Calculated properties

tetragonal SnCe (space group I41/amd, no. 141) / PBEsol / net magnetization 0.28 μB per atom
trigonal Fe5Ge (space group P-3m1, no. 164), biaxially strained by +1% in the (11-20) plane, cell otherwise fixed / PBEsol / density of states within about 0.2 eV of the Fermi energy 0.845 states/eV per atom / spin polarisation near the Fermi level -20.38 % / maximum site-projected spin moment 2.390 μ_B / mean in-plane stress σ_∥ (positive = tensile) 4.294 GPa
cubic Laves phase Ir2La / HSE06 / density of states within about 0.2 eV of the Fermi energy 0.292 states/eV per atom / Voigt–Reuss–Hill shear modulus 76.51 GPa / Hill-averaged Young's modulus 202.6 GPa / c11 265.5 GPa / c12 155.1 GPa / c44 95.20 GPa
ε-Bi2O3, +2% axial strain in the [100] direction / HSE06 / computed direct gap E_g,dir 3.237 eV / median optical transition energy 7.058 eV [measured: unstrained Bi2O3 (β, tetragonal, P-421c): band gap = 2.58 eV]